Simulation summary

formula & space group & system & method & remark & result \\
\hline
Cs₂PbZnF₆ & #225 & - & HSE06 hybrid DFT & - & calculated min. direct gap 6.476 eV \\
MgGeAsP & #24 & - & DFT (PBEsol) & doubtful & average high-frequency dielectric constant 10.84; isotropically averaged refractive index n(λ → ∞) 3.292 \\
FeNi₂Te₃ & #167 & - & DFT (PBEsol) & - & volume per atom 17.3 Å³ per atom \\
Cd2Hg2ZnSe5 & Cm & -1.5% biaxial strain in the (001) plane & LC-ωPBE & - & volume per atom 26.2 Å³ per atom \\
InAlO₃ & #160 & +1% uniaxial strain along [11-20] & DD-PBE0 & - & calculated min. direct gap 4.809 eV \\
TaReMoP₃ & #8 & - & PBEsol+DMFT & - & maximum dynamically screened moment of a d shell in the paramagnetic state 0.051 μB; maximum equal-time d-shell moment 1.718 μB; quasiparticle mass enhancement 1.030 \\
B₅N₃As₂ & #44 & - & PBEsol+SOC & - & volume per atom 8.5 Å³ per atom \\
Sc2InAl2N5 & R3m & - & HSE06 hybrid DFT & without LO-TO splitting & highest phonon wavenumber at q = 0 (without LO–TO splitting) 746 cm^-1 \\
Hf₃Sn & #221 & on the lattice of Ti3Sn & HSE06 hybrid DFT & - & lowest ω_opt(Γ) (< 0 if imaginary) 160.4 cm^-1 \\
Sn₅GeSi₃C₃ & #8 & - & DFT (PBEsol) & doubtful: it relaxed to a cell whose proportions differ from the given one's by over 8% & electronic DOS in a window of about ±0.4 eV centered on the Fermi energy 0.136 states/eV per atom; Voigt–Reuss–Hill shear modulus 45.51 GPa; E_VRH 115.6 GPa; highest Γ-point phonon frequency of the simulation cell 574.6 cm^-1; mixing energy relative to Ge₂SiC and Sn₂SiC in the R3m structure -40.24 meV/atom; Poisson's ratio (Hill) 0.270 \\
BaSrZn₂SiSn & #156 & - & DFT-LDA & - & volume per atom 25.8 Å³ per atom \\
Zn₂CdHgS₃Se & #38 & +0.75% biaxial strain in the (100) plane & WC & - & calculated band gap 0.42 eV \\